When CSi2 in P-3m1 is calculated with DFT-PBEsol, the volume is 12.7 Å³/atom.
When orthorhombic GaAl2NSb2 in Imm2 is calculated with DFT (LDA) (remark: doubtful: it includes the strain energy of another functional's geometry), the formation energy is -0.31 eV/atom.
We ran PET-OMat-S (machine-learned potential) on tetragonal Mg2PbAsBr3 in P4/mmm and found that its formation energy is -0.91 eV/atom.
When trigonal ZrGeSi2O8 in P3 (8 GPa) is calculated with DFT-PBE, the volume is 16.0 Å³/atom.